First-principles data

Task: estimate the PBEsol on r²SCAN geometries result for Nb on Al's site at the antiphase boundary on (110) in IrAl [Pm-3m] (with a shift of 1/2[1-11], after sliding sideways from the ideal structure) (remark: not checked against measurements; the reference site may not be converged).
Answer: ΔE_seg (site adjacent to the fault plane, nearest position, negative = segregation favored) -1.119 eV

Q: What does HSE06 on r²SCAN+rVV10 geometries give for nonpolar orthorhombic Pbcn HfO₂ co-doped with 12.5% V on the cation sublattice and 6.25% N on the anion sublattice (stress-free, one quasi-random Hf28V4O60N4 cell) (remark: not checked against measurements)?
A: The calculated band gap (counting any defect levels) is 3.68 eV.

Q: What does CCSD(T)//ωB97X-D3(BJ) give for I atom elimination from CH₂FI upon gas-phase electron capture to leave the CH₂F⁻ anion (remark: not checked against measurements)?
A: The Eth (thermochemical, 0 K) is 2.03 eV.

Task: estimate the HSE06 on r²SCAN+rVV10 geometries result for P42/nmc tetragonal ZrO₂, Lu on 6.25% of cation sites, compensating O vacancies on 1.56% of O sites (clamped to the polar phase's (111) plane at +2% biaxial strain, in its own lowest orientation, one quasi-random Zr30Lu2O63 cell) (remark: not checked against measurements; the tetragonal cell is distorted, and is tetragonal only on average).
Answer: calculated band gap (counting any defect levels) 5.59 eV

Q: What does r2SCAN give for wz-GaN with Sc on 16.7% of all cation sites, ordered into alternate cation layers along c (stress-free, Ga40Sc8N48 cell) (remark: the same calculation in r2SCAN+rVV10 missed its lab check)?
A: The ε∞ (E ⊥ c) is 5.61 and the extraordinary component of the high-frequency dielectric tensor, E ∥ c is 5.70.

Q: What does harmonic transition-state theory on r²SCAN+rVV10//rev-vdW-DF2 give for the reaction Hf(N(CH3)2)(NH2)* → Hf(HN(CH3)2)(NH)* on Hf/N-terminated HfN(100) (remark: the same calculation in rev-vdW-DF2 missed its lab check on barriers; the program warned about an electronic state)?
A: The 200 °C forward rate constant, log10(k/s⁻¹) is -8.2, the 300 °C forward rate constant, log10(k/s⁻¹) is -4.3, the 400 °C forward rate constant, log10(k/s⁻¹) is -1.5 and the log10 of the reverse rate coefficient in s⁻¹ at 300 °C is 5.6.

Task: estimate the r²SCAN-D4//PBE0-D3(BJ) result for the gas-phase reaction BH2OCH(CH2N(CH3)2)(CH3) → CH3CHCHN(CH3)CH3 + BH2OH (remark: not checked against measurements).
Answer: reaction enthalpy ΔrH at T = 298 K 83.8 kJ mol⁻¹

Q: What does HSE06 on r²SCAN+rVV10 geometries give for a free-standing (001) film of 6 cation layers cut from polar orthorhombic (Pca21) HfO2 (polar axis c, in-plane lattice relaxed, with areas as cut, with 1 × (OH⁻ added on the positive face and H⁺ added on the negative face) per 26 Å² cell) (remark: not checked against measurements; sensitive to the arrangement of H; the k-mesh can miss a band edge)?
A: The bulk-referenced electron affinity (positive polarization face) is 1.45 eV and the electron affinity E_vac − EC (bulk EC, surface with negative bound polarization charge) is 1.25 eV.

Task: estimate the LC-ωPBE-D3(BJ)/SMD//B3LYP-D4 result for the aqueous cleavage of the Si-O bond of SiF3-OGe(OH)3 (a cluster model of SiGe's oxide) by water (helped by H3PO4) (3 further explicit waters, etchant at 1 mol/L, associative path) (remark: this method missed its lab check; in ωB97M-V/SMD it lies below a neighboring minimum, so is no barrier from that side).
Answer: G_rel (TS5, H transfer, 25 °C, zero at separated reactants) 27.2 kJ mol⁻¹ and free-energy change at 25 °C on going from the separated reactants to the sixth transition state (cleavage of the Si-O bond) 32.0 kJ mol⁻¹

Q: What does rev-vdW-DF2 on r²SCAN+rVV10 geometries give for the reaction B-O + H2O → B-OH + H-O of one molecule with one B-O bond in BPSG oxide with atomic ratios B/Si = 3/14 and P/Si = 2/14 (simulation cell Si₂₈B₆P₄O₇₅) (at one 1.37 Å bond picked for a low transition state, with the attacked B bonded to 3 O, and the leaving O to 1 B and 1 Si at an angle of 123° to the bond) (remark: barely checked against measurements; the glass is a bond-switching model; probably about 0.2 eV too low, to judge by coupled cluster on molecules)?
A: The energy of the activated complex relative to the free gas and the bare glass is 0.52 eV and the activation energy relative to the molecule's lowest-energy state next to the bond is 1.06 eV.

Q: What does PBE0-D3(BJ) give for the gas-phase reaction BH2(NEtMe) → BH3 + MeN=CHMe?
A: The absolute value of the TS imaginary frequency is 344 1/cm, the interatomic distance between carbon and hydrogen in the transition state, for the bond that breaks is 2.172 Å, the interatomic distance between boron and nitrogen in the transition state, for the bond that breaks is 1.733 Å and the r‡(B···H), forming is 1.230 Å.

Task: estimate the HSE06 ΔSCF on r²SCAN+rVV10 geometries result for an F atom (bonded to Si of the surface) of reacted BF3 (split into CH3BF2 (with CH3 from the slab, with no bond to the surface) and F (on Si)) on CH₃/Si(111) (1 ML, atop) (coverage 0.87 per nm²) (remark: not checked against measurements; other products may be lower).
Answer: F 1s CLS vs. B-bonded F in gas-phase BF₃ -5.27 eV

Q: What does HSE06 ΔSCF on r²SCAN+rVV10 geometries give for a Sn atom (bonded to 4 Br) of gaseous tin tetrabromide (SnBr4) (isolated molecule) (remark: its calibration, in a metal, may not carry over)?
A: The Sn 3d5/2 CEBE (vs. vacuum, calibrated to one measured line) is 494.57 eV.

Q: What does HSE06 ΔSCF on r²SCAN+rVV10 geometries give for a Cl atom (bonded to Al; accepting 2 H bonds from O; one of 3 alike) of intact adsorbed AlCl3 on hydroxyl-covered (0001) face of alpha-Al₂O₃ bearing 15.3 bridged OH groups per square nanometre (coverage 0.73 per nm²) (remark: not checked against measurements)?
A: The Cl 2p3/2 CLS vs. Al-bonded Cl in gas-phase AlCl₃ is -2.76 eV.

Q: What does LAK on r²SCAN geometries give for an O atom (bonded to 3 In; 1.64 Å from the defect) at interstitial H (charge +1; as a hydroxyl; nearest metals In at 2.6 Å, Zn at 2.7 Å, In at 2.7 Å, In at 2.7 Å and In at 2.8 Å) in amorphous In-Ga-Zn-O (In:Ga:Zn = 2:1:2) (remark: such values missed their lab check; a learned potential made the glass; the sign means little, as η is near 1)?
A: The NQCC C_Q for ¹⁷O is 4.05 MHz.

Q: What does PBE0-D3(BJ) give for the gas-phase reaction CH3OH → HCHO + H2?
A: The TS imaginary mode frequency (absolute value) is 2040 1/cm, the C-H separation at the saddle point for the dissociating bond is 1.414 Å, the O-H separation at the saddle point for the dissociating bond is 1.429 Å and the d(H–H) at the saddle point for the bond being formed is 0.979 Å.

Task: estimate the r²SCAN+rVV10 result for the band of the bend of OH bonded to Si (mixed with the motion of the slab's own bonds; the 2nd highest in wavenumber of 3 such; one mode per cell) at the reacting site before the step Hf-O-H* + HfCl4 → Hf-O-HfCl3* + HCl (earlier: HfCl4 binds at O-H and loses Cl as HCl, then H2O replaces the grafted group's Cl with OH, releasing HCl (three times)) on hydroxylated α-cristobalite SiO₂(101) (single silanols, 4.9 OH/nm²) (1.6 nm² cell) (remark: such values missed their lab check in r2SCAN+rVV10).
Answer: harm. freq. 986 1/cm

Task: estimate the r²SCAN+rVV10 result for SOCl₂ on clean monoclinic ZrO₂(-111) (coverage 0.75 per nm², reacted: split into SOCl (on O and Zr) and Cl (on Zr), 1 S-Cl bond opened) (remark: not checked against measurements; other products may be lower).
Answer: reactive adsorption energy from the gas (negative if exothermic) -3.22 eV

Q: What does scalar-relativistic r²SCAN give for a free pair of neutral ruthenium and tin atoms (lowest electronic state found, spin-unrestricted)?
A: The ⟨S^2⟩ at 0.35 Å separation is 2.07, the ⟨S^2⟩ at 0.4 Å separation is 2.29, the ⟨S^2⟩ at 0.45 Å separation is 6.04, the ⟨S^2⟩ at 0.5 Å separation is 12.02, the ⟨S^2⟩ at 0.6 Å separation is 2.01 and the ⟨S^2⟩ at 0.7 Å separation is 0.00.

Task: estimate the optB88-vdW//rev-vdW-DF2 result for Mo(CH3C(CH2)(CH3)N)((CH3)3CN)(N(CH3)2)2 adsorbed on Mo(321) (remark: the same calculation in rev-vdW-DF2 missed its lab check; some starts fell apart, so it may be short-lived).
Answer: formation energy w.r.t. Mo(s) + CH₄(g) + NH₃(g) + H₂(g) 5.13 eV

Task: estimate the transition-state theory with Eckart tunneling on PBE0-D3(BJ)//ωB97X-D3(BJ) result for TiF₄ + SiHCl₃ → Ti(SiCl₃)F₃ + HF (silylation, gas phase) (remark: not checked against measurements).
Answer: decadic logarithm of the reaction rate constant in cm³ per molecule per second at 100 °C in the high-pressure limit -42.3, decadic logarithm of the reaction rate constant in cm³ per molecule per second at 200 °C in the high-pressure limit -36.3, decadic logarithm of the reaction rate constant in cm³ per molecule per second at 300 °C in the high-pressure limit -32.4 and decadic logarithm of the reaction rate constant in cm³ per molecule per second at 400 °C in the high-pressure limit -29.7

Task: estimate the ωB97M-V/SMD//B3LYP-D4 result for the H₃O⁺-assisted cleavage of the Si–N bond of Si(NH₂)₃-NH₂ (a Si3N4 model cluster) by HF in water (3 further explicit waters, etchant at 1 mol/L, its parts already together, associative path) (remark: this method missed its lab check).
Answer: relative free energy ΔG of the adduct INT3 at 25 °C with the separated reactants as reference -118.1 kJ mol⁻¹, Gibbs free energy of the fourth intermediate (adduct) relative to the separated reactants at 25 °C -111.5 kJ mol⁻¹, ΔG(TS4) vs. separated reactants (Si-F formation, 25 °C) -89.2 kJ mol⁻¹, ΔG(INT5, adduct) at 25 °C relative to separated reactants -161.0 kJ mol⁻¹, G_rel of intermediate 6 (adduct, 25 °C, zero at isolated reactants) -162.7 kJ mol⁻¹ and Gibbs free energy of the fifth transition state (Si–N bond cleavage) relative to the separated reactants at 25 °C -135.8 kJ mol⁻¹

Q: What does RPBE give for regular homopolar Si-Si bond near the Si₄O₅N₂/Si(001) interface (1.0 Å into the Si from interface 1, total charge 0, reaction: Si-Si + NH3 → Si-NH2 + H-Si) (remark: one path at one site in one model; not checked against measurements)?
A: The initial-state energy on the reaction path, measured from the bare neutral site and isolated NH₃ is 0.44 eV, the energy of the transition state with respect to the neutral site plus free NH₃ is 2.83 eV and the final-state energy relative to the isolated neutral site and gas-phase NH₃ is 1.35 eV.

Q: What does scalar-relativistic r²SCAN give for a free pair of neutral chlorine and iodine atoms (lowest electronic state found, positive if the I end is positive)?
A: The dipole moment μ at an interatomic distance of 2 Å is 0.23 D and the dipole moment μ at an interatomic distance of 2.2 Å is 0.77 D.